Compound	Functional	Remark	Result
MoO2F(ads) → MoO2(ads) + F(ads) on the Mo(110) surface	RPBE//rev-vdW-DF2	-	forward activation barrier from the adsorbed reactant 0.79 eV
the reaction CH3NH* → CH3* + NH* on Al/Rh-terminated RhAl(110)	optB88-vdW//rev-vdW-DF2	the same calculation in rev-vdW-DF2 missed its lab check	forward activation barrier from the adsorbed reactant 1.68 eV
reaction CpH* → (Cp)* + H* on Si-terminated ZrSi2(021) (axes c < a < b)	RPBE//rev-vdW-DF2	-	forward activation barrier from the adsorbed reactant 0.91 eV; saddle-point energy with respect to the gaseous reactant 0.64 eV
the reaction CH3N(CH)CH2CN(CH3)CH3* → CH3N(CH)CH2CN(CH2)CH3* + H* on Co(0001)	rev-vdW-DF2	this method missed its lab check	forward activation barrier from the adsorbed reactant 0.85 eV
the reaction Si(CH3)2* → SiCH3* + CH3* on Ir(111)	r2SCAN+rVV10//rev-vdW-DF2	the same calculation in rev-vdW-DF2 missed its lab check	forward activation barrier from the adsorbed reactant 0.12 eV
decomposition of chemisorbed or physisorbed SiHCl3 to surface-bound SiCl3 and H on Ni/Si-terminated NiSi(111)	optB88-vdW//rev-vdW-DF2	the same calculation in rev-vdW-DF2 missed its lab check	forward activation barrier from the adsorbed reactant 0.36 eV; saddle-point energy with respect to the gaseous reactant -0.13 eV
the reaction Si3H8* → SiH3SiHSiH3* + H* on Si-terminated MnP-type RhSi(011) (axes b < a < c)	optB88-vdW//rev-vdW-DF2	the same calculation in rev-vdW-DF2 missed its lab check; it probably has a faster way to split	forward activation barrier from the adsorbed reactant 0.59 eV; saddle-point energy with respect to the gaseous reactant -0.29 eV
loss of a C atom from CCN* to the Co/Si-terminated CoSi(100) surface, leaving CN* + C*	RPBE//rev-vdW-DF2	-	forward activation barrier from the adsorbed reactant 1.62 eV